First-principles data

- niobium cluster (n = 6) on a bare alpha-phase Al2O3(0001) substrate, no chemical reaction with the support: HSE06+D3(BJ)//r2SCAN+rVV10 (remark: the same calculation in r2SCAN+rVV10 missed its lab check; the flat form isn't level) energy of the heaped or upright form less the flat-lying form -0.08 eV
- Ta on Ti's site in amorphous Ti38B25N37, mean over sites: RPBE on r2SCAN geometries (remark: not checked against measurements; a learned potential made the glass) substitution energy (against bulk Ta and bulk Ti) 1.07 eV